Computed values

With r²SCAN on HSE06 geometries, we obtain for the V_Si-Se_Si associate in diamond cubic Si (charge 0, spin 1, about C3v symmetry, nucleus: Si with 4 Si at 2.36 Å, 3.96 Å from the atom with the most spin, mean of 3 alike) (remark: the ground state is unsure) a local spin population from Voronoi analysis of 0.025 electrons.